Formula & Space group & Method & Remark & Energy of mixing from Ag2CuPS4 and Li2CuPS4 in the Aem2 structure [meV/atom] \\
\hline
Li$_{3}$AgCu$_{2}$P$_{2}$S$_{8}$ & C2 & SCAN+rVV10 & doubtful: it includes the strain energy of another functional's geometry & 1.587 \\